Computed values

r²SCAN+rVV10 on r²SCAN geometries run on initially bare Al(110), then modified (added Cl: 8.9 per nm²), recoil ejection of AlCl2 from the surface, kick along the outward normal to the group AlCl2 as a whole, which has 2 Al-Cl bonds to the surface and whose Al lies 1.66 Å below the highest atom, 0.90 nm² cell at 0 K (remark: the same calculation in r2SCAN missed its lab check on differences between elements' cohesive energies) finished: frozen-atom removal energy (to take neutral AlCl2 far away with every atom frozen) = 4.17 eV
B3LYP-D4/C-PCM run on first transition state in the aqueous cleavage of the Si-N bond of Si(OSi(OH)3)(OH)2-NHSiH3 (a cluster model of nitride with silica on it) by H2PO4⁻, 3 further explicit waters, etchant at 1 mol/L, associative path; at this point: Si-O forms finished: Si-N distance (bond to the leaving group) = 1.879 Å, magnitude of the imaginary frequency = 66 cm-1, Si-O distance (forming bond) = 2.536 Å, angle between the forming bond and the bond to the leaving group = 177 degrees
HSE06 hybrid DFT run on zinc-blende GaAs (F-43m), Cu on Ga's site next to Ga on As's site, in its lowest form at each charge finished: relaxation volume (charge -2, Fermi level at the valence band top) = 2.1 Å³, relaxation volume (charge -2, Fermi level at the conduction band bottom) = -35.4 Å³, slope of the formation energy with tensile biaxial strain in the (001) plane (charge -2, Fermi level at the valence band top) = -11 meV/%, slope of the formation energy with tensile strain under uniaxial stress along [110] (charge -2, Fermi level at the valence band top, minimum over orientations) = -48 meV/%, slope of the formation energy with tensile strain under uniaxial stress along [110] (charge -2, Fermi level at the valence band top, maximum over orientations) = 37 meV/%
HSE06 hybrid DFT run on alpha-quartz silicon(IV) oxide, B_Si-Cu_i pair, net spin 1 μB at charge -1 and 0 μB at charge -2, in a metastable form at charge -2 (remark: one charge is never the lowest (negative U)) finished: mass-weighted displacement ΔQ between the charge states (-1/-2) = 2.62 amu^½ Å, largest displacement of an atom between the charge states (-1/-2) = 0.26 Å
LAK with a full core hole on r²SCAN geometries run on amorphous Ga-Zn-O with Ga:Zn = 1:1, O atom (of a hydroxyl; neighbours Ga at 1.88 Å (which has 5 O), Zn at 2.12 Å (4 O); H at 0.970 Å; 0.97 Å from the defect) at interstitial H (charge +1; as a hydroxyl; nearest metals Ga at 2.4 Å, Zn at 2.7 Å, Ga at 2.8 Å, Zn at 2.8 Å and Ga at 3.4 Å), 1 eV broadening, energy scale calibrated to ZnO's measured peak (remark: such values missed their lab check; a learned potential made the glass) finished: onset of the O K-edge absorption (where the cross-section reaches 0.25 Mb) = 533.65 eV, centroid of the O K-edge absorption (over 528 to 548 eV) = 539.14 eV, peak energy of the O K-edge absorption (1st of 2 peaks) = 536.0 eV, peak energy of the O K-edge absorption (2nd of 2 peaks) = 540.5 eV
B2GP-PLYP-D3(BJ)//ωB97X-D3(BJ) run on gas-phase dissociative ionization e⁻ + Cu(nacnac)(CNMe) → Cu(CNMe) + nacnac⁺ (rearranged) + 2 e⁻, CNMe: methyl isocyanide, nacnac: N,N'-dimethyl-2,4-pentanediiminato (remark: not checked against measurements) finished: thermochemical threshold energy at 0 K = 8.94 eV
HSE06 hybrid DFT run on hexagonal gallium mononitride, Mn_Ga-N_i pair, charge -1, spin 2, about Cs symmetry, nucleus: Ga with 4 N at 1.92 to 1.96 Å, 3.19 Å from the atom with the most spin, mean of 2 alike (remark: the isotropic part lacks core polarization) finished: isotropic ⁶⁹Ga hyperfine coupling a = 11.4 MHz, axial ⁶⁹Ga hyperfine coupling b (A∥ = a + 2b) = 0.77 MHz
r2SCAN meta-GGA run on V2AlC (P63/mmc), added Ti atom, having taken the site of one V, which it pushed off finished: magnetic moment of Ti = 0 μB, relaxation volume = 18.3 Å³, shortest Ti-C distance = 2.08 Å
PBEsol on HSE06 geometries run on α-aluminum(III) oxide (R-3c, #167), Mg_Al-Si_Al pair, charge -1, spin 1/2, about C1 symmetry, nucleus: O with 1 Si at 1.74 Å and 3 Al at 1.87 to 2.12 Å, 1.74 Å from the atom with the most spin (remark: this charge is never the stable one) finished: isotropic ¹⁷O hyperfine coupling a = -114 MHz, axial ¹⁷O hyperfine coupling b (A∥ = a + 2b) = -7.50 MHz, quadrupole coupling eQVzz/h of ¹⁷O = -2.93 MHz, net spin on the atom (in its Voronoi cell) = 0.055 electrons
PBE0-D3(BJ)/SMD//B3LYP-D4 run on reaction of Si(OH)F2-OH with the H2F3⁻ ion in water that breaks the Si-O bond, 3 further explicit waters, etchant at 1 mol/L, associative path (remark: this method missed its lab check) finished: Gibbs energy of the reactant complex relative to the separated reactants (25 °C) = 2.0 kJ/mol, Gibbs energy of the first transition state relative to the separated reactants (Si-F forms and H transfer, 25 °C) = 27.8 kJ/mol, Gibbs energy of the first intermediate relative to the separated reactants (adduct, 25 °C) = -7.3 kJ/mol, Gibbs energy of the second transition state relative to the separated reactants (H transfer, 25 °C) = 12.7 kJ/mol, Gibbs energy of the second intermediate relative to the separated reactants (adduct, 25 °C) = 2.9 kJ/mol, Gibbs energy of the third transition state relative to the separated reactants (Si-O breaks, 25 °C) = 23.9 kJ/mol
rev-vdW-DF2 run on hydroxylated monoclinic HfO2 (001) with a bridging OH coverage of 7.6 per nm², ordered monolayer of the aminosilane C16H37NSi (O-H* + R-SiMe2(NMe2) → O-SiMe2R* + HNMe2, R = dodecyl), 2.53 molecules per nm², 2 per cell (remark: this kind of calculation missed its lab check; such changes were mostly too negative) finished: change in work function on coating (the step in the vacuum level, with no band bending) = -0.34 eV
HSE06 on r²SCAN+rVV10 geometries run on bilayer of α-In2Se3-type Al2Se3 (fourfold side down) in AbBcA BcCaB stacking, sites lettered from the bottom, anions in capitals (remark: not checked against measurements) finished: calculated band gap = 0.46 eV